Simulation summary

| formula | space group | method | result | experiment |
|---|---|---|---|---|
| Li2Ca2Mg2Sn2Te7 | R-3m | DFT-r2SCAN | shear modulus 24 GPa; elastic modulus (E) 61 GPa | - |
| Nb2Ta7KC9 | P4/mmm, no. 123 | DFT-r2SCAN | shear modulus 95 GPa; elastic modulus (E) 245 GPa | - |
| SrCaU2O8 | P2/m | DFT-r2SCAN | shear modulus 60 GPa; elastic modulus (E) 160 GPa | - |
| TaSbO5 | Cc, no. 9 | r2SCAN+rVV10 | shear modulus 87 GPa; elastic modulus (E) 219 GPa | - |
| KAlSi2S6 | I4/mcm | r2SCAN+rVV10 | shear modulus 13 GPa; elastic modulus (E) 33 GPa | - |
| AlPd2 | I4/mmm, no. 139 | DFT-r2SCAN | shear modulus 58 GPa; elastic modulus (E) 157 GPa | - |
| Ge3I4Br2 | P-3m1 | r2SCAN+D4 | shear modulus 9 GPa | - |
| CsLiUSe3 | Cmcm | r2SCAN+rVV10 | shear modulus 19 GPa; elastic modulus (E) 47 GPa | - |
| InZr3 | I4/mmm, no. 139 | DFT-r2SCAN | shear modulus 52 GPa; elastic modulus (E) 132 GPa | - |
| BeB12H12 | C2/c, no. 15 | DFT-r2SCAN | shear modulus 7 GPa; elastic modulus (E) 16 GPa | - |
| WV3O10 | Pm, no. 6 | DFT-r2SCAN | shear modulus 50 GPa; elastic modulus (E) 129 GPa | - |
| In2NaRbO4 | R-3m, no. 166 | DFT-r2SCAN | shear modulus 57 GPa; elastic modulus (E) 143 GPa | - |
| Ba7Hf4O17 | C2/c, no. 15 | r2SCAN+rVV10 | shear modulus 75 GPa; elastic modulus (E) 189 GPa | - |
| Mo3TeS5 | Cmc21 | r2SCAN+rVV10 | shear modulus 35 GPa; elastic modulus (E) 86 GPa | - |
| Ba2Sr3O9 | C2/m, no. 12 | DFT-r2SCAN | shear modulus 44 GPa; elastic modulus (E) 110 GPa | - |
| GaFeO3 | R-3, no. 148 | r2SCAN+U+rVV10 | shear modulus 98 GPa; elastic modulus (E) 258 GPa | - |
| NaSr2YC4N8 | P-1, no. 2 | DFT-r2SCAN | shear modulus 24 GPa; elastic modulus (E) 62 GPa | - |
| Au3Hf | I4/mmm, no. 139 | DFT-r2SCAN | shear modulus 42 GPa; elastic modulus (E) 117 GPa | - |
| (H3O)HgF3 | R-3 | r2SCAN+rVV10 | shear modulus 9 GPa; elastic modulus (E) 26 GPa | - |
| HfC | P6_3/mmc, no. 194 | DFT-r2SCAN | shear modulus 128 GPa; elastic modulus (E) 326 GPa | HfC (Fm-3m): Young's modulus 460 GPa; HfC (rock salt, Fm-3m): shear modulus 179 GPa |
| Be3ZnCd4S8 | Pc, no. 7 | r2SCAN+rVV10 | shear modulus 31 GPa; elastic modulus (E) 82 GPa | - |
| BiLa2Sb | P4/mmm, no. 123 | DFT-r2SCAN | shear modulus 31 GPa; elastic modulus (E) 78 GPa | - |
| Al16Re16Si15As | P4mm, no. 99 | DFT-r2SCAN | shear modulus 172 GPa; elastic modulus (E) 409 GPa | - |
| Cd3Ba2O5 | C2/m, no. 12 | DFT-r2SCAN | shear modulus 41 GPa; elastic modulus (E) 109 GPa | - |